DFT results

With GGA-PBE, we obtain for T1-phase sodium metaniobate (remark: doubtful) an electron effective mass m* of 0.45 m0.
Calculations on ZrNbC₂ (space group R3̄m) (+0.75% axial strain in the [0001] direction) with optB88-vdW yield a density of states at the Fermi level of 0.342 states/eV per atom and a mean magnitude of the group velocity on the Fermi surface of 6.576 10⁵ m/s.
With r²SCAN, we obtain for a sheet of Ge2SSe3 (remark: doubtful) a work function φ of 5.71 eV.
Calculations on Ba₂AlTaO₆ (barium aluminum tantalate) (space group P4/mmm) with GGA-PBE yield a single-crystal elastic constant C33 of 211.7 GPa, a single-crystal elastic constant C44 of 118.2 GPa, a ν_VRH of 0.226, a longitudinal sound velocity vl (polycrystalline) of 6.363 km/s, a transverse elastic wave velocity in the polycrystal of 3.787 km/s and a Debye temperature (elastic) of 528.7 K.
Calculations on Sn₂ZrTiO₆ (space group Fm3̄m) with TPSS yield a V/N of 13.2 Å^3/atom.
With r2SCAN+D3(BJ)-ATM, we obtain for Mo3P (space group I-42m) (-1.5% uniaxial strain along [001]) an electronic density of states near the Fermi level (within about 0.4 eV) of 0.646 states/eV per atom.
With DFT-LDA, we obtain for TaMoSe₂Te₂ (space group P6̄m2) an electronic density of states near the Fermi level (within about 0.2 eV) of 0.784 states/eV per atom.
With GGA-PBE, we obtain for Ni2Ge (space group Pnma) (+6.75% shear strain between [010] and [001]) (remark: doubtful: the average over energy may be far from the value at the Fermi level itself, and can even change the other way) an electronic density of states near the Fermi level (within about 0.4 eV) of 0.478 states/eV per atom.
Calculations on wurtzite SiGe (-2.25% axial strain in the [11̄00] direction) with DFT-LDA yield a V/N of 20.3 Å^3/atom.
Calculations on Ba₂SnTiO₆ (space group Amm2) (under uniaxial strain of +1.5% in the [001] direction, other dimensions fixed) with rev-vdW-DF2 yield a theoretical energy band gap of 2.08 eV.
Calculations on Ti₂SiGe₃ (space group C2) (-1% axial strain in the [001] direction) with PET-MAD-S 1.6 (machine-learned potential) yield a V/N of 15.3 Å^3/atom.
Calculations on a nanosheet of SnCdSSe (in-plane strain: -0.8%, biaxial) with SCAN yield a theoretical minimum vertical band gap of 0.730 eV.
With GGA-PBEsol, we obtain for Cs2Ge2Cl3Br3 (space group Cm) (+2.4% biaxial strain in the (001) plane) a theoretical minimum vertical band gap of 0.492 eV.
Calculations on NiFe₂ (space group C2/m) with MEAM (force field) (remark: doubtful: it relaxed to a cell whose proportions differ from the given one's by over 8%) yield a V/N of 11.6 Å^3/atom.
Calculations on Bi₂ScFeO₆ (space group R3) with GGA-PBEsol yield a V/N of 12.9 Å^3/atom.
With rev-vdW-DF2, we obtain for TaMoS₄ (space group P6̄m2) (biaxial ε∥ = -0.75%, (0001) plane) an electronic density of states near the Fermi level (within about 0.2 eV) of 0.392 states/eV per atom.